Computed values

- CoNiZn2 (P4/mmm, #123): r²SCAN average DOS within approximately ±0.2 eV of the Fermi level 0.319 states/eV per atom, mean Fermi velocity ⟨vF⟩ 5.848 10⁵ m/s, electron spin polarization in an energy window around EF -9.15 %, largest local magnetic moment (spin contribution) 1.647 Bohr magnetons